Computed values

trigonal As1 Ga1 In1 P1 in No. 156; GFN1-xTB (tight binding) (remark: without LO-TO splitting); top zone-centre optical mode: 320 1/cm
monoclinic intermetallic Fe₃Co₂Ni in No. 10; MACE-MPA-0 (machine-learned potential) (remark: without LO-TO splitting); top zone-centre optical mode: 255 1/cm
cubic perovskite cesium lead bromide, -1.5% [110] uniaxial strain; PBEsol (remark: without LO-TO splitting); top zone-centre optical mode: 106 1/cm
In1 Sb1 Se1 Te2, 2D sheet; PET-OMat-S (machine-learned potential) (remark: without LO-TO splitting); top zone-centre optical mode: 178 1/cm